DFT results

compound, symmetry, case, method, remark, result
Rb4CuSi2O7, P-1, "neutral oxygen self-interstitial (O_i), supercell size: 28 atoms", DSH, -, calculated largest gap near E_F 6.791 eV; calculated HOMO-LUMO energy gap ΔE_HL 6.791 eV; total magnetization of the cell 2 μB; largest single-site spin moment (m_max) 0.864 μB
BaMg2Au(11-20), R3m, 9.6 Å thick film, AM05, doubtful: it includes the strain energy of another functional's geometry, surface formation energy 0.79 J m⁻²